DFT results

When colquiriite-type LiCaCrF$_{6}$ is calculated with DFT (r2SCAN), the V/N is 12.2 Å^3/atom.
We ran DFT (r2SCAN) on HfFe$_{6}$Ga$_{6}$ [Immm] and found that its total magnetic moment per atom is 1.07 Bohr magnetons per atom.
When ThOs3B2 [P6/mmm] (compare: mixture) is calculated with BEEF-vdW against the same mixture, the E(compound) − E(competing-phase mixture) in BEEF-vdW is 47 meV/atom.
We ran r²SCAN+U on ZnFeGaO$_{4}$ [Imma] and found that its V/N is 10.6 Å^3/atom.